Simulation summary

## Sc2SbSe [C2/m]
optPBE-vdW results
density of states within about 0.4 eV of the Fermi level: 0.533 states/eV per atom

## Y3Ni2AuIn3 [P31m], neutral O in an interstitial position (O(i)), supercell of 27 atoms
DFT-HSE06 results
density of states within about 0.4 eV of the Fermi level: 0.437 states/eV per atom

## Ge2SbSe3 [P21/m]
rVV10 results
density of states within about 0.4 eV of the Fermi level: 0.234 states/eV per atom
shear modulus (Hill average): 10.69 GPa
Young's modulus (Hill average): 27.87 GPa
Poisson's ratio (Hill average): 0.303

## Ti3Ni4 [R-3], Ti-site Si (SiTi), substituted fraction x = 1/12
DFT-r2SCAN results
density of states within about 0.4 eV of the Fermi level: 0.742 states/eV per atom

## Zr4Ru [I4/m], neutral vacant Zr site (VZr), supercell of 25 atoms
r²SCAN+rVV10 results
density of states within about 0.4 eV of the Fermi level: 0.983 states/eV per atom

## La4AgGa [P4/mcc]
OFR2 results
density of states within about 0.4 eV of the Fermi level: 1.321 states/eV per atom

## rutile VO2 [P42/mnm], O-site H (H(O)), substituted fraction x = 1/16
r²SCAN+rVV10 results
density of states within about 0.4 eV of the Fermi level: 0.404 states/eV per atom
spin polarisation near the Fermi level: 99.80 %
net spin moment of the cell: 9 μB
largest spin moment on one atom: 1.130 μB

## Bi5Se8 [F-43m], P substituting for Se (4-fold site), 3.12% P
DFT-PBEsol results
remark: doubtful: the average over energy may be far from the value at the Fermi level itself, and can even change the other way
density of states within about 0.4 eV of the Fermi level: 0.454 states/eV per atom